Calculated properties

HSE06 on r²SCAN geometries predicts that a Zn atom (bonded to 4 O and 1 H; to 5 O without the defect; 1.92 Å from the defect) at an O vacancy holding one H (charge +1; as H on metal; the missing O was bonded to 3 In and 1 Zn; nearest metals In at 2.0 Å, Zn at 2.0 Å, In at 2.3 Å, In at 2.4 Å and Ga at 3.2 Å) in a-In–Ga–Zn–O with cation ratio In:Ga:Zn = 2:1:1 (remark: such values missed their lab check; a learned potential made the glass) has a C_Q(⁶⁷Zn) of 35.1 MHz.
HSE06 predicts that the Y-Y pair (Y_Hf–Y_Hf) in m-HfO2 (charge -1, spin 1/2, about C1 symmetry, nucleus: O with 1 Hf at 2.09 Å and 2 Y at 2.26 to 2.33 Å, with the most spin) (remark: a lower, rearranged state exists) has a ¹⁷O principal hyperfine coupling constant (smallest in magnitude) of 80.6 MHz, a ¹⁷O HFC principal value Aii (second largest in magnitude) of 80.8 MHz, a ¹⁷O HFC principal value Aii (greatest in magnitude) of -285 MHz and a core spin-polarisation contribution to A_iso(¹⁷O) of 103 MHz.
HSE06 (relaxed in HSE06) gives a single F-for-O substitution in amorphous-phase Ga2O3 (EF at the CBM, chemical potentials referenced to ½F2 and ½O2) (remark: a learned potential made the glass; not checked against measurements) a standard deviation of the site-dependent formation energy for the charge state q = +1 of 0.33 eV.
r²SCAN+rVV10 gives the reaction O-V(NMe2)3* → O-VH(NMe2)2* + MeN=CH2 (β-hydride elimination; following O-H* + V(NMe2)4 → O-V(NMe2)3* + HNMe2; the grafted V is bonded to one O of the surface) on α-cristobalite SiO2(101) with 4.9 single silanols per nm² (1.63 nm² cell) (remark: the reference surface isn't in its lowest form) a d(V–H) at the TS (bond formed) of 1.69 angstrom, a TS bond length of the C–H bond that is cleaved of 2.22 angstrom, a TS bond length of the V–N bond that is cleaved of 2.23 angstrom and a lower bound on the size of the imaginary frequency along the reaction coordinate at the TS of 243 cm⁻¹.
r²SCAN+rVV10 gives the reaction H2(g) → H* + H* (dissociative adsorption) at the two atoms of one dimer (bare As and bare As) on clean AlAs(001) with the c(4×4)β reconstruction (central dimer of the block, 1.28 nm² surface cell) (remark: this method missed its lab check on barriers; other bonds change too) an energy barrier of the reverse step of 0.90 eV.
HSE06 on r²SCAN geometries gives a Ga atom (bonded to 4 O; 2.42 Å from the defect) at interstitial H (charge +1; as a hydroxyl; nearest metals Ga at 2.4 Å, Ga at 2.4 Å, Ga at 2.8 Å, Zn at 3.0 Å and Ga at 3.1 Å) in a-In–Ga–Zn–O with cation ratio In:Ga:Zn = 1:4:1 (remark: such values missed their lab check; a learned potential made the glass; the sign means little, as η is near 1) a ⁷¹Ga C_Q of 17.1 MHz.
optB88-vdW//rev-vdW-DF2 gives the reaction Ir(hfac)(CO)2* + O* → Ir(CF3C(O)CC(CF3)O)(CO)2* + OH* on Ir(100) (hfac: hexafluoroacetylacetonate) (remark: this method puts whole depositions too far uphill) a ΔE of reaction with adsorbates at infinite separation of -0.37 eV.
HSE06 gives a Rh substitutional on Al in ordered In0.25Al0.75As (P-43m, no. 215) (ordered alloy) a zero-phonon line for electron capture in charge state +1 of 1.66 eV, an E_rel (e⁻ capture at q = +1) of 0.14 eV, an average phonon energy ⟨ħω⟩ for electron trapping at a defect of charge +1 of 28 meV, a Huang–Rhys factor S (lower bound, electron capture, q = +1) of 4.9, a configuration-coordinate crossing-point barrier for electron capture by the +1 charge state of 4.25 eV and a peak emission energy Eem for electron capture at charge +1 (if radiative) of 1.53 eV.
PBEsol + harmonic transition-state theory on rescaled r²SCAN geometries and vibrations predicts that Br hopping between interstitial positions in Al (Fm-3m, no. 225) (Br2 pressure of 1 bar, dilute limit assumed, compound phases excluded) (remark: not checked against measurements; the small cell strains the interstitial, raising its energy; the small cell strains the saddle, raising its energy; the barrier differs much at the rougher settings that chose the path) has a log10 P (permeability in atoms/m/s, T = 100 °C) of -39.5, a log10 P (permeability in atoms/m/s, T = 400 °C) of -13.9 and a log10 P (permeability in atoms/m/s, T = 800 °C) of -1.9.
HSE06 ΔSCF predicts that a Hf atom (bonded to 5 O at 1.91 to 2.21 Å and 1 H at 2.35 Å; bonded to the added H; 2.9 Å into the amorphous Hf0.5Zr0.5O2 from the SiO2/Hf0.5Zr0.5O2 interface nearest the channel's lower face) at interstitial H (charge -1; 4.7 Å into the amorphous Hf0.5Zr0.5O2 from the SiO2/Hf0.5Zr0.5O2 interface nearest the channel's lower face) in a stack of Hf0.5Zr0.5O2/SiO2 on Si(001) (remark: atoms' shifts narrowly missed their lab check; one small model of the interface; a final state kept from drawing electrons into an empty level; the frozen core made Hf's shifts 21% too large in test molecules) has a Hf 4f XPS peak shift toward higher binding energy from the average position inside the amorphous Hf0.5Zr0.5O2 before the defect is introduced of -0.10 eV.
r²SCAN gives the Hf-N pair (Hf_Zr–N_O) in monoclinic ZrO2 (P21/c, no. 14) (charge +2, at a 3-fold site of O, C1 symmetry, atom: the defect's N, with 1 O, 1 Zr and 1 Hf as neighbours) an ωE (stiffest axis, all other atoms clamped) of 771 cm⁻¹, a second-highest vibrational wavenumber from the single-atom partial Hessian (all other atoms frozen) of 575 cm⁻¹ and a single-atom vibrational frequency in the softest direction with all other atoms frozen of 331 cm⁻¹.
ωB97M-V/SMD//B3LYP-D4 gives aqueous-phase Si–C scission by HF in the Si(OH)3-CH2SiH3 cluster model of SiC or SiCO (6 additional explicit water molecules, 1 M etchant, dissociative pathway) (remark: this method missed its lab check) an electronic energy of the entrance-channel complex relative to the separated-reactant asymptote of -53.3 kJ/mol, an electronic energy of TS1 relative to separated reactants, H transfer of 95.6 kJ/mol, an electronic energy of the first intermediate relative to the separated reactants (with the bond whole) of 83.0 kJ/mol, a second-transition-state electronic energy ΔE measured from the isolated reactants (Si–C bond scission accompanied by 2 H transfers) of 95.6 kJ/mol, an electronic energy of the second intermediate relative to the separated reactants (with the bond broken and nothing in its place) of 72.9 kJ/mol and a product complex (PC) electronic energy relative to infinitely separated reactants of -153.1 kJ/mol.
harmonic transition-state theory on optB88-vdW//rev-vdW-DF2 predicts that the reaction Mo((CH3)3CN)2Cl2* → Mo((CH3)3CN)2Cl* + Cl* on Mo(110) precovered with 6.8 Cl per nm² (surface cell area 1.75 nm²) (remark: the same calculation in rev-vdW-DF2 missed its lab check on clean surfaces' barriers; a ligand has nearly left the adsorbed molecule; an earlier saddle may be higher; may be too fast, as any rise to the separated fragments isn't counted) has a base-10 logarithm of the forward reaction rate constant in s⁻¹ at 200 °C of 9.9, a base-10 logarithm of the forward reaction rate constant in s⁻¹ at 300 °C of 10.4 and a base-10 logarithm of the forward reaction rate constant in s⁻¹ at 400 °C of 10.8.
HSE06 on r²SCAN geometries predicts that an In atom (bonded to 5 O; 3.95 Å from the defect) at interstitial H (charge -1; as a hydroxyl; nearest metals Zn at 2.6 Å, In at 2.9 Å, In at 2.9 Å, Ga at 3.0 Å and In at 3.1 Å) in a-In–Ga–Zn–O with cation ratio In:Ga:Zn = 3:1:1 (remark: such values missed their lab check, which had only other elements; a learned potential made the glass; it may ionize in a larger cell; metals trap two of the electrons, and in HSE06 such forms are almost never as stable as charge +1) has a ¹¹⁵In quadrupolar coupling constant C_Q of 77 MHz.
PBEsol predicts that the [1-210] step (for a miscut toward (10-10)) on the (10-11) surface of Co (P63/mmc, no. 194) (one-layer step derived from non-reconstructed vicinal (20-21), 8.0 Å terraces capped by a narrowly spaced plane pair, second most energetically favorable edge termination at the PBEsol level, its lowest-coordination site being Co with 6 nearest neighbors, results for the Co atom having 9 neighbors inside a 2.92 Å radius) has an outward displacement from the bulk position normal to the vicinal surface of -0.04 angstrom, a mean signed deviation of bond lengths from their bulk values of -0.8 %, a centre of the occupied d band (εd − EF) of -2.06 eV and an on-site magnetic moment m of 1.70 Bohr magnetons.
binary-encounter-Bethe (BEB) theory on G0W0 levels//ωB97X-D3(BJ) predicts that gaseous FeOF (name: fluorooxoiron) (remark: not checked against measurements; a ground state's spin is unsure) has a Maxwellian EII rate coefficient at kT_e = 2 eV of 6.9e-17 m³/s, a Maxwellian EII rate coefficient at kT_e = 3 eV of 7.3e-16 m³/s, a Maxwellian EII rate coefficient at kT_e = 5 eV of 5.8e-15 m³/s and a Maxwellian EII rate coefficient at kT_e = 10 eV of 3.4e-14 m³/s.
r²SCAN+rVV10 predicts that the reaction Si-H + HBr → Si-Br + H2 of one molecule with one Si-H bond in hydrogenated amorphous silicon carbonitride (SiCN:H) with 21% H (modelled as Si46N32C26H28) (at one 1.49 Å bond picked for a low transition state, with the attacked Si bonded to H at 1.49, N at 1.81, C at 1.94 and C at 2.13 Å, and the leaving H to 1 Si, at the transition state) (remark: the glass is a bond-switching model; the highest of 2 saddles) has a net Bader charge of the silicon atom under attack of 2.58 e, an AIM charge on the departing hydrogen atom of -0.07 e, a Bader charge on the Br atom of the molecule of -0.74 e and an atoms-in-molecules (AIM) net charge of the transferred hydrogen of 0.03 e.
r²SCAN on r²SCAN+rVV10 geometries gives a surface O atom (bonded to Ga and In; 2.8 Å below the adsorbate-free surface's top heavy atom) beside the adsorbed product of the step O-H* + O-AlMe(OiPr)* → (O)2Al(OiPr)* + CH4 (earlier: AlMe2(OiPr) monomer binds at O-H and loses Me as CH4) on amorphous InGaZnO4 with 6.9 OH groups/nm² (coverage = 0.86/nm2) (remark: one small patch, and a learned potential made the glass; the surface is metastable, as it has a lower form; the product may have lower forms) a ground-state Bader charge of O of -1.24 e and a q_Bader(O) with the core hole (hole charge included) of -0.78 e.
DD-RSH-CAM predicts that Co in an interstitial position in hafnon (HfSiO4) (remark: a lower state may be missing; less sure for a partly filled d or f shell; this method missed its lab check) has a trap level Et − Ev (0/2-) of 7.69 eV, a trap depth Ec − Et (0/2-) of 1.20 eV, a trap level Et − Ev (2-/3-) of 8.26 eV and a trap depth Ec − Et (2-/3-) of 0.63 eV.
RPBE on rescaled rev-vdW-DF2 geometries gives inward diffusion of H at the Si-terminated hexagonal MoSi2(10-11) surface (1.4 H atoms/nm², from its most stable site up to 2.15 Å deep to that 2.15 to 4.3 Å deep) (remark: not checked against measurements; not the effective barrier, as the route passes a lower minimum that would trap the atom) an ETS − EIS without zero-point energy of 0.42 eV.
r²SCAN gives an O atom (bonded to 1 Ga and 3 Zn; 2.67 Å from the defect) at an O vacancy (charge +2; the missing O was bonded to 4 Zn; nearest metals Zn at 1.9 Å, Zn at 2.2 Å, Zn at 2.4 Å, Zn at 2.7 Å and Zn at 2.9 Å) in a-In–Ga–Zn–O with cation ratio In:Ga:Zn = 1:1:2 (remark: not checked against measurements; a learned potential made the glass; without the cell's charged background, about 0.2 eV higher per unit of positive charge; with the core hole its sign may differ) a ΔEB(O 1s, initial state) with respect to the pristine-film O average of 0.61 eV and an initial-state O 1s core-level binding energy shift relative to the same atom in the defect-free structure of 0.33 eV.
r²SCAN-D4/SMD//B3LYP-D4 with no outer waters gives the formation of [Rh(C3H4N2)(OH)(H2O)4]²⁺ from [Rh(H2O)6]³⁺ and C3H3N2⁻ in aqueous solution with release of H2O (ligand, in any protonation state: imidazole) (remark: the same calculation in ωB97M-V/SMD missed its lab check; the method's mean absolute error on like measurements is 10.1 log units) a binding constant expressed as log10 K at 25 °C of 36.8.
DD-r²SCAN gives an Ag substitutional on Si in 3C-SiC (most stable geometry for each charge state) (remark: not checked against measurements) a V_rel (q = +1, EF = VBM) of 8.1 Å3, a trace of the relaxation volume tensor for q = +1, EF at the CBM of 7.8 Å3, a dE_f/dε_∥ ((001) biaxial strain, tension positive, charge state +1, EF = E_VBM) of -160 meV/%, a minimum ∂E_form/∂ε over orientations, uniaxial tension along [110] with lateral relaxation, charge state +1, Fermi level at Ev of -109 meV/% and a max ∂E_form/∂ε for [110] uniaxial stress, tension positive, maximum taken over orientations, charge state q = +1, εF = VBM of -61 meV/%.
PBEsol ΔSCF on r²SCAN+rVV10 geometries predicts that a C atom (bonded to 2 F and C, and to Ge of the surface; C-F 1.36 to 1.37 Å, C-C 1.50 Å, C-surface Ge 2.03 Å) of intact adsorbed hexafluorobutadiene on bare Ge(100) in the p(2×2) buckled-dimer reconstruction (coverage = 0.78/nm2) (remark: not checked against measurements) has a C 1s binding energy minus that of C bonded to 2 F and C in gaseous C4F6 of -2.58 eV.
HSE06 on r²SCAN geometries predicts that an In atom (bonded to 6 O; 3.02 Å from the defect) at interstitial H (charge -1; as H on metal; nearest metals In at 1.9 Å, In at 2.0 Å, In at 2.8 Å, In at 3.0 Å and In at 3.3 Å) in In2O3 in the amorphous state (remark: such values missed their lab check, which had only other elements; a learned potential made the glass; usually not the lowest form at this charge) has a ¹¹⁵In quadrupolar coupling constant C_Q of -278 MHz.
r²SCAN with semicore states predicts that an In atom (bonded to 7 O at 2.15 to 2.46 Å) in non-crystalline In-Ga oxide of metal composition In:Ga = 3:1 (pristine structure from quench run 7) (remark: such values missed their lab check, which had only other elements; a learned potential made the glass) has a ¹¹⁵In quadrupolar coupling constant C_Q of 152 MHz.
r²SCAN+rVV10 gives a freestanding (100)-oriented Hf0.5Zr0.5O2 thin film 3 cation layers thick, cut from the ferroelectric orthorhombic Pca2_1 phase (P ∥ c, alternating Hf/Zr planes, unpassivated) (remark: not checked against measurements; it may have no barrier to the lower form; only metastable) an avg. bond length (cation layer no. 1 from the +P surface) of 2.052 angstrom, an avg. bond length (cation layer no. 2 from the +P surface) of 2.113 angstrom and an avg. bond length (cation layer no. 3 from the +P surface) of 2.042 angstrom.
HSE06 ΔSCF on r²SCAN geometries predicts that the nearest metal to an H on metal at interstitial H (charge -1) in non-crystalline In-Ga oxide of metal composition In:Ga = 1:2 (remark: not checked against measurements; a learned potential made the glass; without the cell's charged background, about 0.2 eV higher per unit of positive charge; some sites include a lasting rearrangement of the glass; most sites probably have a lower form) has a lowest In 3d chemical shift from the mean indium binding energy in the defect-free film (10 sites where the atom is indium) of -0.74 eV, a maximum ΔEB(In 3d) over 10 In-occupied sites, referenced to the mean for In in the defect-free film of 0.29 eV, a ΔEB(In 3d) averaged over the 3 sites with a first coordination shell of 4 O and 1 H, measured from the mean In value in the film without defects of -0.02 eV and a ΔEB(In 3d) averaged over the 6 sites with a first coordination shell of 5 O and 1 H, measured from the mean In value in the film without defects of -0.21 eV.
r²SCAN gives P occupying Al sites at the coincidence-lattice interface of RuAl(110) against Ta-terminated TaN(0001) (WC structure) (A = 1.51 nm² per solute, coincidence lattice of 6:10 surface meshes, azimuthal rotation 24.7°, TaN strained by 1.6% and -0.5%) (remark: not checked against measurements; an idealized interface, with no sites tried inside the TaN) a ΔE_seg for the lowest-energy segregation site, bulk RuAl substitutional reference (negative = attractive) of -0.65 eV.
binary-encounter-Bethe (BEB) theory on G0W0 levels//ωB97X-D3(BJ) gives gaseous Ir(acac)(C2H4) (name: (acetylacetonato)(ethylene)iridium) (remark: not checked against measurements) a total electron-impact ionization cross section Q_ion(50 eV) of 29.6 Å², a total electron-impact ionization cross section Q_ion(70 eV) of 31.0 Å², a total electron-impact ionization cross section Q_ion(100 eV) of 30.1 Å², a total electron-impact ionization cross section Q_ion(200 eV) of 24.0 Å², a total electron-impact ionization cross section Q_ion(500 eV) of 14.2 Å² and a total electron-impact ionization cross section Q_ion(1000 eV) of 8.61 Å².
r²SCAN+rVV10 predicts that an MFM capacitor at 0 V (ferroelectric: tetragonal P4mm KNbO3 (001), both electrodes: Rh (001)) (16 cation planes thick, ending in NbO2 below and KO above, fcc Rh strained to fit the film, abrupt single-domain model, polarized toward the top interface, at the interface that the polarization points toward) (remark: not checked against measurements) has a N_contacts/A for O(film)–Rh(electrode) of 6.3 per nm², a min. contact length (film O to electrode Rh) of 2.21 angstrom, a mean contact distance between the film's oxygen and the electrode's rhodium atoms of 2.21 angstrom, a N_contacts/A for K(film)–Rh(electrode) of 31.7 per nm², a min. contact length (film K to electrode Rh) of 2.71 angstrom and a mean contact distance between the film's potassium and the electrode's rhodium atoms of 3.50 angstrom.
PBEsol + non-self-consistent spin-orbit coupling on rescaled r²SCAN geometries gives a freestanding (100) thin film (t = 1.24 nm) of Nb3Al (Pm-3n, no. 223) (9 atomic planes ending in Al/Nb at each surface, along whichever <100> direction in the film plane conducts better, 300 K) (remark: not checked against measurements; functionals differ widely on its moments) a ballistic-limit G/W (chemical potential shift Δμ = -0.2 eV) of 8.12 G₀/nm, a ballistic-limit G/W (chemical potential shift Δμ = -0.1 eV) of 8.40 G₀/nm, a ballistic-limit G/W (chemical potential shift Δμ = +0.1 eV) of 7.86 G₀/nm and a ballistic-limit G/W (chemical potential shift Δμ = +0.2 eV) of 8.43 G₀/nm.